Computed values

Calculations on rhombohedral CdIn2TiO6 [R3] with r2SCAN shifted to the HSE06 gap yield an absorption threshold for vertical transitions at α = 1 μm⁻¹ of 3.87 eV, a calculated blueshift of the absorption onset from the bandgap of 0.29 eV, an absorption threshold for vertical transitions at α = 10 μm⁻¹ of 4.45 eV, a coefficient of direct absorption for 589 nm light of 0.00 per μm and a maximum theoretical PV efficiency for a 0.5-micrometer-thick absorber (direct absorption only) of 0.1 %.
Calculations on rhombohedral CaMg2WO6 [R3] with r2SCAN shifted to the HSE06 gap yield an absorption threshold for vertical transitions at α = 1 μm⁻¹ of 4.95 eV, a calculated blueshift of the absorption onset from the bandgap of 0.02 eV, an absorption threshold for vertical transitions at α = 10 μm⁻¹ of 4.99 eV, a coefficient of direct absorption for 589 nm light of 0.00 per μm and a maximum theoretical PV efficiency for a 0.5-micrometer-thick absorber (direct absorption only) of 0.0 %.
With r2SCAN shifted to the HSE06 gap, we obtain for LiAcO2 [Cmcm] an absorption threshold for vertical transitions at α = 1 μm⁻¹ of 5.17 eV, a calculated blueshift of the absorption onset from the bandgap of 1.15 eV, an absorption threshold for vertical transitions at α = 10 μm⁻¹ of 6.33 eV, a coefficient of direct absorption for 589 nm light of 0.00 per μm and a maximum theoretical PV efficiency for a 0.5-micrometer-thick absorber (direct absorption only) of 0.0 %.
Calculations on monoclinic Na5LiMn2(CO3)2(PO4)2 [Pm] with r2SCAN+U shifted to the HSE06 gap yield an absorption threshold for vertical transitions at α = 1 μm⁻¹ of 6.23 eV, a calculated blueshift of the absorption onset from the bandgap of 1.18 eV, an absorption threshold for vertical transitions at α = 10 μm⁻¹ of 7.69 eV, a coefficient of direct absorption for 589 nm light of 0.00 per μm and a maximum theoretical PV efficiency for a 0.5-micrometer-thick absorber (direct absorption only) of 0.0 %.
With r2SCAN shifted to the HSE06 gap, we obtain for rhombohedral LaGaF6 [R-3m] an absorption threshold for vertical transitions at α = 1 μm⁻¹ of 9.00 eV, a calculated blueshift of the absorption onset from the bandgap of 0.35 eV, an absorption threshold for vertical transitions at α = 10 μm⁻¹ of 9.42 eV, a coefficient of direct absorption for 589 nm light of 0.00 per μm and a maximum theoretical PV efficiency for a 0.5-micrometer-thick absorber (direct absorption only) of 0.0 %.
With r2SCAN+rVV10 shifted to the HSE06 gap, we obtain for C17H13N3O2S [P-1] an absorption threshold for vertical transitions at α = 1 μm⁻¹ of 3.44 eV, a calculated blueshift of the absorption onset from the bandgap of 0.16 eV, an absorption threshold for vertical transitions at α = 10 μm⁻¹ of 4.58 eV, a coefficient of direct absorption for 589 nm light of 0.00 per μm and a maximum theoretical PV efficiency for a 0.5-micrometer-thick absorber (direct absorption only) of 1.3 %.
Calculations on orthorhombic K4SrP2S8 [Ibam] with r2SCAN+rVV10 shifted to the HSE06 gap yield an absorption threshold for vertical transitions at α = 1 μm⁻¹ of 4.16 eV, a calculated blueshift of the absorption onset from the bandgap of 0.13 eV, an absorption threshold for vertical transitions at α = 10 μm⁻¹ of 4.43 eV, a coefficient of direct absorption for 589 nm light of 0.00 per μm and a maximum theoretical PV efficiency for a 0.5-micrometer-thick absorber (direct absorption only) of 0.0 %.
With r2SCAN shifted to the HSE06 gap, we obtain for NaScSi2O6 [C2/c] an absorption threshold for vertical transitions at α = 1 μm⁻¹ of 7.24 eV, a calculated blueshift of the absorption onset from the bandgap of 0.18 eV, an absorption threshold for vertical transitions at α = 10 μm⁻¹ of 7.49 eV, a coefficient of direct absorption for 589 nm light of 0.00 per μm and a maximum theoretical PV efficiency for a 0.5-micrometer-thick absorber (direct absorption only) of 0.0 %.
With r2SCAN shifted to the HSE06 gap, we obtain for trigonal Li2AcRhH8 [P-3m1] an absorption threshold for vertical transitions at α = 1 μm⁻¹ of 3.35 eV, a calculated blueshift of the absorption onset from the bandgap of 0.44 eV, an absorption threshold for vertical transitions at α = 10 μm⁻¹ of 3.98 eV, a coefficient of direct absorption for 589 nm light of 0.00 per μm and a maximum theoretical PV efficiency for a 0.5-micrometer-thick absorber (direct absorption only) of 1.7 %.
Calculations on triclinic NaMg2V3O10 [P-1] with r2SCAN shifted to the HSE06 gap yield an absorption threshold for vertical transitions at α = 1 μm⁻¹ of 4.53 eV, a calculated blueshift of the absorption onset from the bandgap of 0.09 eV, an absorption threshold for vertical transitions at α = 10 μm⁻¹ of 4.84 eV, a coefficient of direct absorption for 589 nm light of 0.00 per μm and a maximum theoretical PV efficiency for a 0.5-micrometer-thick absorber (direct absorption only) of 0.0 %.
Calculations on orthorhombic ordered Sn0.5Ge0.5O2 [Cmmm] with r2SCAN shifted to the HSE06 gap yield an absorption threshold for vertical transitions at α = 1 μm⁻¹ of 3.79 eV, a calculated blueshift of the absorption onset from the bandgap of 0.82 eV, an absorption threshold for vertical transitions at α = 10 μm⁻¹ of 5.12 eV, a coefficient of direct absorption for 589 nm light of 0.00 per μm and a maximum theoretical PV efficiency for a 0.5-micrometer-thick absorber (direct absorption only) of 0.3 %.
With r2SCAN shifted to the HSE06 gap, we obtain for tetragonal gadolinium niobate an absorption threshold for vertical transitions at α = 1 μm⁻¹ of 5.70 eV, a calculated blueshift of the absorption onset from the bandgap of 0.16 eV, an absorption threshold for vertical transitions at α = 10 μm⁻¹ of 5.81 eV, a coefficient of direct absorption for 589 nm light of 0.00 per μm and a maximum theoretical PV efficiency for a 0.5-micrometer-thick absorber (direct absorption only) of 0.0 %.